Computed values

At the r2SCAN level, tetragonal La2Ni4Ga3Ge [P-4m2] shows a Ge 4p PDOS at EF (states/eV/Ge atom) of 0.31.

At the r2SCAN shifted to the HSE06 gap level, monoclinic AgGaP2O7 [P21/c] shows a RI (long-wavelength limit) of 1.68, a high-frequency dielectric constant of 2.82, an index of refraction at 589 nm of 1.69, a zero-frequency electronic birefringence Δn(0) of 0.012, a birefringence Δn at 589 nm of 0.013 and an Abbe number of 70.

According to r2SCAN+rVV10, monoclinic PbC10N2H8Br2 [C2/m] has an elastic tensor component C46 of -0.2 GPa.

According to r2SCAN, LaY2P3 [Immm] has an Y–P nearest-neighbor distance of 2.84 angstrom and a La–P nearest-neighbor distance of 2.92 angstrom.

According to r2SCAN, monoclinic Nb2Te2S [P21/m] has a Nb 4d PDOS at EF (states/eV/Nb atom) of 0.66, a Te 5s PDOS at EF (states/eV/Te atom) of 0.005, a Te 5p PDOS at EF (states/eV/Te atom) of 0.16 and a S 3p PDOS at EF (states/eV/S atom) of 0.14.

At the HSE06 level, KLuPo2 [P63/mmc] shows a calculated bandgap of 1.75 eV.

According to r2SCAN+rVV10, C7H4N2O2Se [P21] has a shear modulus G of 6.7 GPa, a modulus of elasticity of 17.5 GPa, a ν of 0.30, a theoretical density of 2.04 g cm⁻³, a bulk modulus −V(∂P/∂V) of 13.9 GPa and a universal anisotropy index (5G_V/GR + KV/KR − 6) of 2.2.

At the HSE06 level, monoclinic K3Er2ScSe6 [C2/m] (remark: 4f levels left out) shows a calculated minimum vertical gap between the valence and conduction bands of 3.18 eV.

According to r2SCAN+U shifted to the HSE06 gap, monoclinic Na2YMnO4 [C2/c] has a RI (long-wavelength limit) of 1.88, a high-frequency dielectric constant of 3.54, an index of refraction at 589 nm of 1.93, a zero-frequency electronic birefringence Δn(0) of 0.176, a birefringence Δn at 589 nm of 0.202 and an Abbe number of 26.

According to r2SCAN, SrCu2GeS4 [C2] has a band gap Eg neglecting spin-orbit coupling (r2SCAN) of 1.19 eV. As measured, SrCu2GeS4 (trigonal) has a band gap of 2.8 eV.

At the r2SCAN level, hexagonal TiNiGa [P63/mmc] shows a number of electrons in occupied 4p states per Ga atom of 2.7 and a Ga 4p-band center vs. EF (occupied states) of -3.10 eV.

At the r2SCAN+rVV10 level, C14H15NO2 [Aea2] shows an O-site Vzz of 17.5 ×10²¹ V/m², an oxygen electric field gradient (EFG) asymmetry parameter of 0.77, an unsigned quadrupole coupling constant (QCC) of O of 10.8 MHz, a highest pure quadrupole resonance frequency of oxygen of 2.97 MHz, a N-site Vzz of -11.1 ×10²¹ V/m² and a nitrogen electric field gradient (EFG) asymmetry parameter of 0.08.